Computed values

HSE06 ΔSCF on r²SCAN+rVV10 geometries run on bare α-Al2O3(0001), surface Al atom (bonded to 3 O, and to N of the adsorbate; 0.3 Å above the adsorbate-free surface's top heavy atom; one of 2 alike) beside intact adsorbed ZrCp(NMe2)3, coverage 0.73 per nm² (remark: its lab check passed, but had no case like this; partly dissociated, with a bond stretched by over 18%; at best metastable, as a reacted form is lower) finished: Al 2p3/2 binding energy shift relative to the substrate peak = -0.57 eV